RPBE//rev-vdW-DF2 predicts that OOH* → O2* + H* on Cu(111) has an intrinsic activation energy of the surface step, from the adsorbed reactant of 1.28 eV.
rev-vdW-DF2 predicts that the reaction cyclo[C(CH3)(SiI)CHCHCHCH]* → (MeCp)* + SiI* on Si-terminated PtSi(011) (axes b < a < c) (remark: this method missed its lab check; the saddle is mainly another motion than the bond's breaking; further bonds break past the saddle) has an intrinsic activation energy of the surface step, from the adsorbed reactant of 0.90 eV.